Calculated properties

Within r2SCAN, OsK4O4 (C2/m) is found to have a B0 of 34 GPa.
Within r2SCAN, NiY2Ge4 (Amm2) is found to have a B0 of 90 GPa.
Within r2SCAN+U, perovskite holmium orthocobaltite is found to have a B0 of 227 GPa.
Within r2SCAN+rVV10, Bi4Ca3Ba2 (P21/c) is found to have a B0 of 33 GPa.
Within r2SCAN, Ba4InIrO8 (Cmmm) is found to have a B0 of 104 GPa.
GaTaIr2 (I4/mmm) was studied in r2SCAN, where its B0 equals 278 GPa.
MoTi5C6 (C2/m) was studied in r2SCAN, where its B0 equals 281 GPa.
Ba3HfIr2O9 (P63/mmc) was studied in r2SCAN, where its B0 equals 155 GPa.
Within r2SCAN, Rh3MnTi2 (P4/mmm) is found to have a B0 of 190 GPa.
Within r2SCAN, Bi2PtTi6 (P-62m) is found to have a B0 of 106 GPa.
Within r2SCAN, Rh3ZrSc2 (P4/mmm) is found to have a B0 of 142 GPa.
Bi2Ba (P21/m) was studied in r2SCAN+rVV10, where its B0 equals 32 GPa.
Within r2SCAN, NbGa4O8 (C2/m) is found to have a B0 of 165 GPa.
Bi2Ge3Te6 (R-3m) was studied in r2SCAN+rVV10, where its B0 equals 37 GPa.
SnAu2Ag8 (C2/m) was studied in r2SCAN, where its B0 equals 104 GPa.
Ni4Co (R-3m) was studied in r2SCAN, where its B0 equals 221 GPa.
Ba4Te3S (Pmmm) was studied in r2SCAN+rVV10, where its B0 equals 35 GPa.
Within r2SCAN+rVV10, TiNbSe (P4/nmm) is found to have a B0 of 71 GPa.
GaRh3La3 (Cmcm) was studied in r2SCAN, where its B0 equals 88 GPa.
Within r2SCAN, ZnAg3La2 (Pmm2) is found to have a B0 of 59 GPa.
Within r2SCAN, GaSc2S (Cmcm) is found to have a B0 of 94 GPa.
Within r2SCAN, GaNiMg2Ba (P4/mmm) is found to have a B0 of 47 GPa.
Within r2SCAN, RhMgGe (P4/nmm) is found to have a B0 of 107 GPa.
Co4Gd2Ba2O11 (P2/m) was studied in r2SCAN+U, where its B0 equals 148 GPa.
Within r2SCAN+rVV10, Y8Ge3SbTe4 (R-3m) is found to have a B0 of 66 GPa.
Within r2SCAN, Pt3BaSi (P4mm) is found to have a B0 of 127 GPa.
Within r2SCAN, Sr2RhIr2 (Immm) is found to have a B0 of 100 GPa.
Zn4AuSr5 (P4/mmm) was studied in r2SCAN, where its B0 equals 31 GPa.
Ga12PdY4 (Im-3m) was studied in r2SCAN, where its B0 equals 86 GPa.
HoCdRhO4 (Imma) was studied in r2SCAN, where its B0 equals 137 GPa.
AgYP2Se6 (P-31c) was studied in r2SCAN+rVV10, where its B0 equals 26 GPa.
Within r2SCAN, Mg5PdAg4 (P4/mmm) is found to have a B0 of 75 GPa.